Computed values

- Au2Zn2In (P4/mbm), (100) surface, 11.7 Å film: r2SCAN+SOC work function 4.54 eV
- V2Mo2Al3 (R-3m), (0001) surface, 6.1 Å film: DFT-HSE06 work function 4.33 eV
- Ba6O5F (C2/m), (010) surface, 17.4 Å film: r2SCAN+D3(BJ) work function 2.44 eV
- tetragonal Ca3CuN2O (No. 123), (110) surface, 4.9 Å thin film: HISS work function 3.71 eV
- tetragonal In8Sr (No. 139), (100) surface, 4.9 Å thin film: BEEF-vdW work function 4.24 eV
- tetragonal Al2CuNi2Pt (No. 99), (110) surface, 8.2 Å thin film: DFT-PBEsol work function 4.95 eV
- trigonal CoCuIn3 (No. 156), (11-20) surface, 6.6 Å thin film: DFT (LDA) work function 4.44 eV
- Sc2CoGa (Fm-3m), (110) surface, 9.0 Å film: DFT-HSE06 (remark: not the ground state; doubtful) work function 3.74 eV
- trigonal La2Pd6Sn (No. 164), (10-11) surface, 11.6 Å thin film: mBEEF work function 2.89 eV
- orthorhombic CuSc3 (No. 71), (010) surface, 9.5 Å thin film: DFT-HSE06 work function 3.28 eV
- Ag3Al7, (110) film, about 12 Å thick ({551} on the underlying cubic axes), with In for the outermost Al: DFT-HSE06 work function 3.99 eV
- tetragonal AlCaMgPt2 (No. 119), (100) surface, 8.2 Å thin film: rev-vdW-DF2 work function 3.89 eV
- FeIr2Rh (I4/mmm), (100) surface, 5.7 Å film: DFT-HSE06 work function 4.93 eV
- monoclinic C5NbZr5 (No. 12), (100) surface, 14.7 Å thin film: BLYP work function 2.62 eV
- tetragonal PdPt5 (No. 123), (110) surface, 7.8 Å thin film: GAM work function 5.28 eV
- cubic AuCaGeY (No. 216), (110) surface, 7.5 Å thin film: TASK work function 2.72 eV
- Sc2Zn (Pnma), (100) surface, 6.1 Å film: DFT-r2SCAN work function 2.87 eV
- As2AuPdSr, film, in (100) orientation,, around 9 Å in thickness, indices relative to the ordered structure's axes, outermost Au exchanged for Ag: HISS+SOC work function 4.15 eV
- cubic InIr4Se8 (No. 216), (001) surface, 15.9 Å thin film: MS-PBEl work function 5.05 eV
- Hf2Se6Ti, Sb-for-Ti substitution (Sb_{Ti}) in a sheet, sublattice concentration 1/4: DFT-r2SCAN work function 5.88 eV
- tetragonal Al2FePd (No. 123), (110) surface, 6.2 Å thin film: BEEF-vdW work function 4.94 eV
- trigonal IrNi3Se8 (No. 164), two-dimensional (2D) nanosheet, 3L: DFT-PBEsol work function 5.00 eV
- Sr3Cu2Ge3 (Cmcm), (001) surface, 7.9 Å film: DFT-HSE06 work function 3.49 eV
- CeAgSi2 (Cmcm), (001) surface, 6.2 Å film: DFT-PBEsol work function 3.88 eV
- tetragonal Cu4Ni5 (No. 139), (001) surface, 3.5 Å thin film: DFT-HSE06 (remark: doubtful: the cells may be in different spin or electronic states, so their differences needn't come from the stated change) work function 4.64 eV
- cubic B12Yb (No. 225), (001) surface, 3.7 Å thin film: DFT-PBEsol (remark: doubtful) work function 5.90 eV [lab value: B12Yb (phase not stated): work function 4.2 eV (compact sample, effective value at 1900 K, thermionic emission)]
- Ga2VZr6, film, in (10-10) orientation,, thickness ≈ 13 Å, indices referred to the ordered cell: optPBE-vdW work function 3.77 eV
- monoclinic N3Ti2V (No. 11), (010) surface, 7.4 Å thin film: DFT-r2SCAN work function 3.24 eV
- CuGe2Mg2Ni, film, in (010) orientation,, ~12 Å thick ({001} of the parent tetragonal lattice): DFT-HSE06 work function 3.74 eV
- trigonal AuPt2Te3 (No. 164), (0001) surface, 15.3 Å thin film: SOGGA work function 4.78 eV
- orthorhombic NiSe2, (001) surface, 9.1 Å thin film: DFT-r2SCAN work function 4.97 eV
- CCo4Ga2Mn2, film, in (101) orientation,, around 8 Å in thickness, indices relative to the ordered structure's axes, outermost Co exchanged for Ni: DFT-HSE06 (remark: doubtful) work function 4.79 eV